Calculated properties

a slab model of the monoclinic ZrO2 (100) surface (P21/c, free-standing, 6 cation layers) (exchange of one O for 2 F on both faces, 1 per face per 28 Å² cell) was studied in r2SCAN+rVV10 (remark: not checked against measurements), where its surface stress along the cell's 5.23 Å edge (positive if tensile) equals 0.64 N/m, its surface stress perpendicular to the cell's 5.23 Å edge (positive if tensile) equals 0.55 N/m and its magnitude of the shear surface stress along the cell's 5.23 Å edge equals 0.22 N/m.
Within r2SCAN+rVV10, a free-standing α-PbO2-type (Pbcn) SnO2(110) slab with 5 cation layers (indices based on a 4.7 × 5.7 × 5.2 Å unit cell, bare surfaces) (remark: not checked against measurements) is found to have a surface stress along the cell's 5.23 Å edge (positive if tensile) of -1.67 N/m, a surface stress perpendicular to the cell's 5.23 Å edge (positive if tensile) of -0.95 N/m and a magnitude of the shear surface stress along the cell's 5.23 Å edge of 0.00 N/m.